Computed values

crystal; symmetry; case; functional; remark; result
beta-Ga2O3; C2/m; Fe on Ga's site next to Zn on Ga's site, charge 0, spin 2, on the Ga site with 4 O at a mean 1.84 Å and the Ga site with 6 O at a mean 2.00 Å, about C1 symmetry, nucleus: O with 3 Ga at 1.86 to 2.06 Å and 1 Fe at 2.13 Å, 2.13 Å from the atom with the most spin; PBEsol on HSE06 geometries; -; "a_iso(¹⁷O) -11.6 MHz; electron–nuclear dipolar coupling constant T for ¹⁷O (A∥ = A_iso + 2T) -3.21 MHz; ¹⁷O quadrupole coupling constant -2.20 MHz; atomic spin population (Voronoi partitioning) 0.076 electrons"
ferroelectric orthorhombic HfO2; -; Si–Si defect pair (Si_Hf–Si_Hf), charge +1, spin 1/2, about C1 symmetry, nucleus: O with 1 Si at 1.76 Å and 2 Hf at 2.17 to 2.29 Å, 2.23 Å from the atom with the most spin; DD-PBE0 on HSE06 geometries; "a lower, rearranged state exists; the electron may be partly the host's own"; "a_iso(¹⁷O) -40.5 MHz; electron–nuclear dipolar coupling constant T for ¹⁷O (A∥ = A_iso + 2T) -38.8 MHz; ¹⁷O quadrupole coupling constant -2.97 MHz; atomic spin population (Voronoi partitioning) 0.226 electrons"
theta-Al2O3; -; N–Ga defect pair (N_O–Ga_Al), charge 0, spin 1/2, on the Al site with 4 O at a mean 1.77 Å and the O site with 3 Al at a mean 1.79 Å, about C1 symmetry, nucleus: O with 3 Al at 1.75 to 1.88 Å, 2.85 Å from the atom with the most spin; DD-PBE0 on HSE06 geometries; -; "a_iso(¹⁷O) -2.54 MHz; electron–nuclear dipolar coupling constant T for ¹⁷O (A∥ = A_iso + 2T) -2.25 MHz; ¹⁷O quadrupole coupling constant 3.02 MHz; atomic spin population (Voronoi partitioning) 0.011 electrons"
m-ZrO2; -; F–N defect pair (F_i–N_O), charge -1, spin 1/2, on the O site with 3 Zr at a mean 2.09 Å, about C1 symmetry, nucleus: O with 4 Zr at 2.13 to 2.33 Å, 2.67 Å from the atom with the most spin; r2SCAN on HSE06 geometries; "this charge is never the stable one; in a test radical the isotropic part was over 25% off the all-electron value"; "a_iso(¹⁷O) -14.3 MHz; electron–nuclear dipolar coupling constant T for ¹⁷O (A∥ = A_iso + 2T) -4.18 MHz"
ordered Hf0.5Zr0.5O2; Pc; C–Al defect pair (C_O–Al_Zr), polar orthorhombic phase, Hf and Zr in alternate (001) planes, charge 0, spin 1/2, on the O site with 1 Hf and 2 Zr at a mean 2.11 Å, about C1 symmetry, nucleus: O with 1 Zr at 2.03 Å and 2 Hf at 2.04 to 2.12 Å, 3.07 Å from the atom with the most spin; HSE; -; "a_iso(¹⁷O) -10.0 MHz; electron–nuclear dipolar coupling constant T for ¹⁷O (A∥ = A_iso + 2T) -1.83 MHz; atomic spin population (Voronoi partitioning) 0.016 electrons; integrated s spin density inside the atomic PAW sphere 0.001 electrons; p-orbital spin population in the atom's PAW sphere 0.008 electrons"